DFT results

crystal & symmetry & case & functional & remark & result & observed \\
\hline
Bi2Se2IBr & Pm & - & LDA & - & bulk modulus 23 GPa & - \\
PtAu$_3$ & C2/m, no. 12 & - & HISS+SOC & - & volume 16.7 Å³ per atom & - \\
TiNbVW & F$\bar{4}$3m, no. 216 & - & HSEsol+SOC & without LO-TO splitting & top optical phonon 238 cm⁻¹ & - \\
Sn2GeSSe5 & P3m1 & +1.8% shear strain between [11-20] and [1-100] & HSE06+D3(BJ) & - & calculated band gap 0.58 eV & - \\
TiMo2Si6 & C222 & - & HSE06 & - & density of states within about 0.2 eV of the Fermi level 0.175 states/eV per atom & - \\
AlSb & Pa$\bar{3}$, no. 205 & - & PET-OMAD-S+D3(BJ) (machine-learned potential) & - & energy of formation 0.03 eV per atom & AlSb (F-43m): formation enthalpy = -50.2 kJ/mol \\
Ti$_6$Ga$_2$O & P$\bar{3}$m1, no. 164 & - & r2SCAN & without LO-TO splitting & top optical phonon 495 cm⁻¹ & - \\
HfTe2 & R-3m & - & optB88-vdW & - & lowest optical phonon at the zone centre (negative if imaginary) 18.12 cm⁻¹ & - \\
Cd$_3$HgSTe$_3$ & P3m1, no. 156 & under uniaxial strain of -1% in the [11$\bar{2}$0] direction & SOGGA11 & without LO-TO splitting & top optical phonon 256 cm⁻¹ & - \\
ZrAuIn$_2$ & P4/mmm, no. 123 & - & TM & - & density of states within about 0.2 eV of the Fermi level 0.407 states/eV per atom; mean Fermi velocity 5.832 10⁵ m/s & - \\
Ta$_2$Nb$_7$ & C2/m, no. 12 & +1% (100) biaxial strain & HSE12s & - & density of states within about 0.2 eV of the Fermi level 1.203 states/eV per atom; energy relative to the unstrained cell 1.947 meV/atom; mean in-plane stress, positive in tension 1.017 GPa & - \\
CsRbH$_2$Br$_4$ & I422, no. 97 & - & WC & - & volume 32.4 Å³ per atom & - \\